First-principles data

bare C54-TiSi2(001) substrate against an amorphous SiO2 substrate with 4.1 × 10¹⁴ OH/cm², initial uptake of tricarbonyl(trimethylenemethane)ruthenium after the inhibitor aniline (100 Pa; a full layer wherever it stays), precursor partial pressure 10 Pa by transition-state theory on rev-vdW-DF2//r2SCAN+rVV10 (no better than guessing on published processes) (remark: this method missed its lab check on sticking probabilities; first steps on ideal surfaces, not a film's selectivity; one patch of a glass that a learned potential made; the reference surface relaxed to a lower form; the slab has a lower form; this approach missed its lab check on selectivity; uptake on TiSi2(001) is rough) -> log10(rate on TiSi2(001) / rate on SiO2) at 150 °C -41.6